Nb36GaSi23 [Pmm2] was studied in DFT-r2SCAN, where its rigidity modulus equals 120 GPa and its E equals 300 GPa.

Within r2SCAN+rVV10, Ra4TiAs4 [P-43n] is found to have a rigidity modulus of 17 GPa and an E of 45 GPa.